At the MACE-MPA-0 (machine-learned potential) level, CoNi$_{5}$Al$_{6}$ (P2/m) (-0.8% (001) biaxial strain) shows an average volume per atom of 11.9 Å^3/atom.

According to PBEsol, Pb2SnZrO6 (P4/mmm) (at 12 GPa) has an average volume per atom of 13.0 Å^3/atom.